First-principles data

Within ωB97M-V//r²SCAN+rVV10, the reaction CHO2* + H* → H2 + CO2* at a full inhibitor layer of HCOOH (bound by HCOOH + OH* → CHO2* + H2O; 4.5 per nm²) on amorphous Al2O3 with 7.2 OH per nm² (1.11 nm² cell) (remark: r2SCAN+rVV10 missed its lab check on layers' densities and losses; one patch of a glass that a learned potential made; the slab has a lower form) is found to have a largest local barrier along the path, from an on-path minimum of 2.39 eV. Within RPBE//r²SCAN+rVV10, the reaction CH3O3S* → CH3O2S* + O* at a full inhibitor layer of methanesulfonic acid (bound by MeSO3H → CH3SO3* + ½ H2; 5.4 per nm²) on bare Cu(111) surface (1.48 nm² cell) (remark: r2SCAN+rVV10 missed its lab check on layers' densities and losses; other bonds change too) is found to have a largest local barrier along the path, from an on-path minimum of 1.64 eV.